Computed values

Within r²SCAN+U+rVV10, Ni5(TeO3)4Br2 (C2/c) is found to have a mean Ni Bader volume of 9.4 Å3, a mean Te Bader volume of 20.2 Å3, a mean Br Bader volume of 34.6 Å3 and a mean O Bader volume of 12.8 Å3. K3Ce2NpSe6 (C2/m, no. 12) was studied in r²SCAN+rVV10, where its mean K Bader volume equals 21.6 Å3, its mean Ce Bader volume equals 21.5 Å3, its mean Np Bader volume equals 22.5 Å3 and its mean Se Bader volume equals 39.9 Å3.